We ran r2SCAN on HSE06 geometries on Ge on Zr's site next to Sc on Zr's site in monoclinic ZrO2 [P21/c] (charge 0, spin 1/2, about C1 symmetry, nucleus: Zr with 7 O at 2.04 to 2.32 Å, 3.68 Å from the atom with the most spin) (remark: a lower, rearranged state exists; the isotropic part is numerically unsure by about 3 MHz; the isotropic part lacks core polarization; in a test radical the isotropic part was over 25% off the all-electron value) and found that its ⁹¹Zr Fermi contact term A_iso is 3.41 MHz.